Computed values

Crystal  Space group  Case  Method  Remark  Formation energy [eV per atom]  observed
Sr2InTaO6  P21/c  -  LAK  doubtful: it includes the strain energy of another functional's geometry  -3.07  -
Cs2SnBr3I3  R3m  -  GGA-PBEsol  -  -1.27  -
cubic lanthanum sesquioxide  -  -  SevenNet-l3i5 (machine-learned potential)  -  -3.47  La2O3 (P-3m1): formation enthalpy -1797 kJ/mol
NaPt3B  P6/mmm  -  GGA-PBE  -  -0.43  -
ordered Ba0.5Sr0.5RuO3  Imm2  -  GGA-PBE  -  -1.75  -
Re2S3Te  Imm2  -  PBE+D3(BJ)  -  -0.28  -
Ga2AlSbAs2  P3m1  -  PBE+D3  doubtful: it includes the strain energy of another functional's geometry  -0.29  -
MnFe2PdNi12  R-3m  -  optB88-vdW  doubtful: it includes the strain energy of another functional's geometry  -0.03  -
InGa5SbAs5  P3m1  -  r²SCAN  doubtful: it includes the strain energy of another functional's geometry  -0.38  -
AgTe3  Im-3m  -  PET-OMat-S (machine-learned potential)  -  0.00  -
WSiC2  P-4m2  -  rVV10  doubtful: it includes the strain energy of another functional's geometry  0.46  -
LaYNb2O8  I-4  -  GGA-PBE  -  -3.17  -
Sn3SSe5  P3m1  -  r²SCAN+rVV10  doubtful: it includes the strain energy of another functional's geometry  -0.47  -
RuCoNiSi6  Imm2  -  DFT-LDA  doubtful: it includes the strain energy of another functional's geometry  -0.47  -
PtMoS4  -  sheet  PET-OMAD-S (machine-learned potential)  -  -0.31  -
Hf3Al3C5  P63/mmc  -  PET-OMat-S (machine-learned potential)  -  -0.64  -
TiZrMoSi6  P2  -  r²SCAN  -  -0.46  -
LaFeZn2  P4/mmm  -  PET-OMat-S (machine-learned potential)  not the ground state  0.03  -
ordered InSe0.5S0.5  P21/m  -  DFT-LDA  -  -0.61  -
PtGeSeTe  P4/mmm  -  PET-OMAD-S (machine-learned potential)  -  -0.14  -
SbAsP2Cl2  P-6m2  -  GGA-PBE  doubtful: it includes the strain energy of another functional's geometry  0.14  -
AgAuBr2  R-3m  -  SCAN  doubtful: it includes the strain energy of another functional's geometry  -0.15  -
LuGa2AlO6  R3  -  SevenNet-0 (machine-learned potential)  -  -2.56  -
Sr3Co4Al4  I-43m  -  GGA-PBE  -  -0.15  -
ordered Zr0.5Ti0.5Si  P2/m  -  LAK  -  -0.44  -
SrZn4S5  R-3m  -  GGA-PBEsol  -  -0.79  -
CaTiAsBr  Pmm2  -  GGA-PBEsol  -  -0.84  -
ordered AlP0.2As0.4Sb0.4  R3m  -  GGA-PBEsol  -  -0.29  -
ordered MoS1.5Se0.5  P-3m1  -  PET-OMat-S (machine-learned potential)  doubtful: it includes the strain energy of another functional's geometry  -0.81  -
Co4AlGe  P-6m2  -  PW91  doubtful: it includes the strain energy of another functional's geometry  -0.12  -
PdSnSe  P213  -  vdW-DF-cx  doubtful: it includes the strain energy of another functional's geometry  -0.48  -
Pt4C  Pm-3m  -  r²SCAN  -  0.48  -